Calculated properties

r2SCAN meta-GGA gives a neutral Al vacancy in Sr4AlTaO8 in Cmmm (Al-rich) a defect formation energy of 12.42 eV.

r2SCAN meta-GGA gives the (1 0 1) surface plane of Li4TaO5 in I4/m (top layer half a layer of Li, then O) a mean surface energy of 0.91 J/m² and a mean tensile surface stress averaged over directions of -0.2 N/m.